DFT results

Compound & Space group & Case & Method & Remark & Result \\
\hline
monoclinic BiScO$_{3}$ & - & (110) surface, a half layer of Sc termination above O, from the bulk band edges & r2SCAN & - & ionization potential 5.4 eV \\
SrPtIn & #62 & dilute Ni solute & r2SCAN & it replaces Pt; with a chemical potential of -1.48 eV for the replaced atom & heat of solution from its element 0.43 eV \\